First-principles data

freestanding ZrO2 membrane with (100) faces and 6 cation layers, derived from the polar oIII polymorph (Pca2_1), polar axis [001], H2O-covered surfaces (2 H2O/26 Å² each); r2SCAN+rVV10 (remark: the same calculation in HSE06 missed its lab check; sensitive to the arrangement of H; the k-mesh can miss a band edge); ionisation energy I from bulk E_v (mean of top and bottom faces) 6.29 eV
Pbcn HfO2 (010) slab in vacuum (6 cation layers), Miller indices referred to a 4.9 × 5.7 × 5.2 Å cell, clean surface; r2SCAN+rVV10 (remark: not checked against measurements; the k-mesh can miss a band edge); E_vac − E_VBM averaged over both surfaces 7.31 eV; mean of the top- and bottom-surface EAs 2.65 eV; calculated electronic band gap (counting any surface states) 4.66 eV
freestanding Hf0.5Zr0.5O2 membrane with (111) faces and 5 cation layers, derived from the polar oIII polymorph (Pca2_1), both faces modified, each with 1 × (2 F replacing one O) per 45 Å² cell, Hf and Zr occupying alternate planes, polar along c; one-shot HSE06 on r2SCAN+rVV10 orbitals and geometries (remark: this method missed its lab check; the k-mesh can miss a band edge); depth of the bulk valence band maximum below the vacuum level of the positive polar face 8.18 eV; ionization energy from the bulk VBM at the negative polar surface 9.67 eV